DFT results

transition-state theory on rev-vdW-DF2//r2SCAN+rVV10 predicts that the ligand transfer F* + BBr3 → Br* + BFBr2, which hands Br to a top Si atom (originally bonded to 3 O and 1 F) on amorphous SiO2 with 4.1 F/nm² (1.45 nm² cell) (remark: r2SCAN+rVV10 missed its lab check on barriers; one patch of a glass that a learned potential made; the surface is metastable, as it has a lower form) has a log10 of the rate of crossing the barrier in s⁻¹ (from the gas at 1 Torr, per free site, 150 °C) of -13.4, a log10 of the rate of crossing the barrier in s⁻¹ (from the gas at 1 Torr, per free site, 250 °C) of -10.8, a log10 of the rate of crossing the barrier in s⁻¹ (from the gas at 1 Torr, per free site, 350 °C) of -9.0, a log10 of the rate constant of crossing the barrier in s⁻¹ (from the adsorbed state, 150 °C) of -6.1, a log10 of the rate constant of crossing the barrier in s⁻¹ (from the adsorbed state, 250 °C) of -2.7 and a log10 of the rate constant of crossing the barrier in s⁻¹ (from the adsorbed state, 350 °C) of -0.4.